Calculated properties

Task: estimate the rev-vdW-DF2 result for BaIn2O4 (space group R-3m) (remark: without LO-TO splitting).
Answer: highest zone-center phonon frequency 665 cm⁻¹

Q: What does rVV10 give for C10H7As3 (space group P-1) (remark: without LO-TO splitting)?
A: The highest zone-center phonon frequency is 3092 cm⁻¹.

Task: estimate the SevenNet-l3i5 (machine-learned potential) result for Ni2AgAl5 (space group P2) (remark: without LO-TO splitting).
Answer: highest zone-center phonon frequency 381 cm⁻¹

Q: What does MACE-MPA-0 (machine-learned potential) give for Fe4CoSn4 (space group I4/m) (remark: without LO-TO splitting)?
A: The highest zone-center phonon frequency is 227 cm⁻¹.

Q: What does SevenNet-0 (machine-learned potential) give for Ni5Co2Sn (space group I4/mmm) (remark: without LO-TO splitting)?
A: The highest zone-center phonon frequency is 249 cm⁻¹.

Q: What does hybrid DFT (HSE06) give for V2MoFe (space group Fm-3m) (remark: without LO-TO splitting)?
A: The highest zone-center phonon frequency is 288 cm⁻¹.

Q: What does SevenNet-0 (machine-learned potential) give for RbScTe2 (space group P63/mmc) (remark: without LO-TO splitting)?
A: The highest zone-center phonon frequency is 197 cm⁻¹.

Q: What does SevenNet-0 (machine-learned potential) give for TiTaW4 (space group F-43m) (remark: without LO-TO splitting)?
A: The highest zone-center phonon frequency is 206 cm⁻¹.

Task: estimate the SevenNet-l3i5 (machine-learned potential) result for Zr3TiSb4 (space group P3m1) (remark: without LO-TO splitting).
Answer: highest zone-center phonon frequency 216 cm⁻¹

Q: What does DFT (r2SCAN) give for ScB4N5 (space group I-4) (remark: without LO-TO splitting)?
A: The highest zone-center phonon frequency is 1031 cm⁻¹.

Task: estimate the DFT (PBEsol) result for rutile-type PdF2 (space group P42/mnm) (remark: without LO-TO splitting).
Answer: highest zone-center phonon frequency 390 cm⁻¹

Q: What does MACE-MPA-0 (machine-learned potential) give for Y2HfTaZn12 (space group P-6m2) (remark: without LO-TO splitting)?
A: The highest zone-center phonon frequency is 186 cm⁻¹.